Q: What does LDA+U give for Cu2InGaO4 [P-3m1]?
A: The hole conductivity effective mass (directional harmonic mean) is 2.049 m₀.